Calculated properties

Compound  Space group  Case  Theory  Result
F5K2Ti(100) surface  Immm  4.0 Å thin film  PBEsol  largest spin moment on one atom 0.713 μB
AgBC4N4  P-43m  -  HSE06  calculated widest gap near the Fermi level 6.116 eV; calculated gap between filled and empty levels 6.116 eV